DFT results

Q: What does r2SCAN+U+rVV10 give for MnGe3Cl8 (P1, #1)?
A: The effective mass m_n* for electrons 7° away from the a axis is 0.34 m_0, the electron m* at 17° relative to [110] is 1.6 m_0 and the effective electron mass at 2° to the ab-plane normal is 28 m_0.

Task: estimate the r2SCAN+rVV10 result for C32H36Cl2N4O4Ru (P-1, #2).
Answer: electron mass parallel to the b-axis 2.3 m_0 and effective electron mass at 10° to the ab-plane normal 39 m_0

Q: What does r2SCAN give for Hf(O2)(SO4) (Pnma, #62)?
A: The electron mass parallel to the b-axis is 0.57 m_0 and the electron effective mass along [001] is 4.7 m_0.

Q: What does r2SCAN+rVV10 give for Ba2CeS4 (Pbam)?
A: The electron effective mass along [001] is 24 m_0.

Q: What does r2SCAN give for Tl2Ba3PuO9 (P-3m1, #164)?
A: The m_e* (∥ ab) is 0.66 m_0 and the electron effective mass along [001] is 0.75 m_0.

Task: estimate the r2SCAN+U result for Li4GdUO6 (C2, #5).
Answer: electron mass parallel to the b-axis 8.1 m_0 and effective mass of electrons along the crystallographic a axis 26 m_0

Task: estimate the r2SCAN result for Sr3WO5Cl2 (Cmcm).
Answer: effective mass of electrons along the crystallographic a axis 1.4 m_0 and electron effective mass along [001] 2.7 m_0

Task: estimate the r2SCAN result for CsYP2O7 (P21/c, #14).
Answer: electron m* at 3° relative to [10−1] 0.49 m_0, electron mass parallel to the b-axis 0.52 m_0 and electron m* at 4° relative to [101] 0.56 m_0